{"formula": "NbGe2 (niobium digermanide)", "sg": "I4/mmm, tetragonal", "experiment": "NbGe2 (P6222): formation enthalpy = -20.8 kcal/mol (298 K)", "xc": "SCAN", "formation energy from the elements [eV/atom]": -0.3}
{"formula": "NiFeLaSi2", "sg": "I-4m2, tetragonal", "xc": "DFT-HSE06", "formation energy from the elements [eV/atom]": -0.5}
{"formula": "ZnAuRuZr", "sg": "I-4m2, tetragonal", "xc": "DFT-PBEsol", "formation energy from the elements [eV/atom]": -0.4}
{"formula": "GaY3Se2", "sg": "Immm, orthorhombic", "xc": "PET-OMAD-S (machine-learned potential)", "formation energy from the elements [eV/atom]": -1.5}
{"formula": "Al3RuY3Si2", "sg": "P-62m, hexagonal", "xc": "DFT-PBEsol", "formation energy from the elements [eV/atom]": -0.8}
{"formula": "La3Sb2Se", "sg": "P-3m1, trigonal", "xc": "WC", "formation energy from the elements [eV/atom]": -1.5}
{"formula": "Pt3Hg2", "sg": "P-3m1", "xc": "LAK", "remark": "doubtful: it includes the strain energy of another functional's geometry", "formation energy from the elements [eV/atom]": 0.4}
{"formula": "CsLiHgTe2", "sg": "Cmme", "xc": "rev-vdW-DF2", "formation energy from the elements [eV/atom]": -0.8}
{"formula": "YbBaB2O6", "sg": "R-3, rhombohedral", "xc": "DFT-r2SCAN", "formation energy from the elements [eV/atom]": -2.8}
{"formula": "ordered Ta0.25Nb0.75P", "sg": "Cm, monoclinic", "xc": "DFT-PBEsol", "formation energy from the elements [eV/atom]": -1.1}
{"formula": "IrRuLa4", "sg": "Cmmm, orthorhombic", "xc": "DFT-HSE06", "remark": "doubtful: it includes the strain energy of another functional's geometry", "formation energy from the elements [eV/atom]": -0.5}
{"formula": "AgBO2", "sg": "Cc", "xc": "MACE-MPA-0 (machine-learned potential)", "remark": "doubtful: it relaxed to a cell whose proportions differ from the given one's by over 8%", "formation energy from the elements [eV/atom]": -1.7}
{"formula": "ZnZrHf", "sg": "P63/mmc, hexagonal", "xc": "PET-OMat-S (machine-learned potential)", "formation energy from the elements [eV/atom]": -0.1}
{"formula": "TiNi3Cu2", "sg": "P4/mmm", "xc": "DFT (LDA)", "remark": "doubtful: it includes the strain energy of another functional's geometry", "formation energy from the elements [eV/atom]": -0.2}
{"formula": "CaMg5Ge2O2", "sg": "Imm2", "xc": "rev-vdW-DF2", "remark": "doubtful: it includes the strain energy of another functional's geometry", "formation energy from the elements [eV/atom]": -1.3}
{"formula": "Ca2Mg3Zn", "sg": "R-3m", "xc": "DFT-PBEsol", "formation energy from the elements [eV/atom]": -0.1}
{"formula": "WSrBa2O6", "sg": "C2/m, monoclinic", "xc": "SCAN+rVV10", "formation energy from the elements [eV/atom]": -3.1}
{"formula": "IrSc2", "sg": "I4/mmm, tetragonal", "xc": "DFT-r2SCAN", "formation energy from the elements [eV/atom]": -0.8}
{"formula": "RuNi", "sg": "P3m1", "xc": "DFT-r2SCAN", "formation energy from the elements [eV/atom]": 0.2}
{"formula": "CdZr2Au3", "sg": "P4/mmm", "xc": "r2SCAN-L", "formation energy from the elements [eV/atom]": -0.4}
{"formula": "RuRh2Pt", "sg": "I-4m2", "xc": "DFT-PBEsol", "formation energy from the elements [eV/atom]": 0.0}
{"formula": "ordered AlSnSe1.5S0.5", "sg": "Fmm2, orthorhombic", "xc": "MACE-MPA-0 (machine-learned potential)", "formation energy from the elements [eV/atom]": -0.7}
{"formula": "SnCdAgNaS4", "sg": "I-4, tetragonal", "xc": "DFT-PBEsol", "formation energy from the elements [eV/atom]": -0.6}
{"formula": "BeCsAs", "sg": "P63/mmc, hexagonal", "xc": "PET-MAD-S 1.6 (machine-learned potential)", "formation energy from the elements [eV/atom]": -0.5}